DFT results

compound  space group  case  theory  remark  electronic density of states near the Fermi level (within about 0.4 eV) [states/eV per atom]
Al4N3As  P3m1, trigonal  on the lattice of Al4N3P  vdW-DF-cx  doubtful: a control may not isolate what it is meant to, or may not be quite as described  0.157